First-principles data

Compound	Case	Method	Remark	VBM weight on layer 6 from the bottom [%]	M-valley conduction band edge Ec relative to the vacuum level on the upper side [eV]	Fraction of the CBM probability density in layer 1 from the bottom [%]	Fraction of the CBM probability density in layer 2 from the bottom [%]	Fraction of the CBM probability density in layer 3 from the bottom [%]	Fraction of the CBM probability density in layer 4 from the bottom [%]
a 6-layer stack of BN in Ab Bc Ab Ca Ab Bc stacking	sites lettered from the bottom, anions in capitals	r²SCAN+rVV10	not checked against measurements	0.00	-1.111	5	34	23	18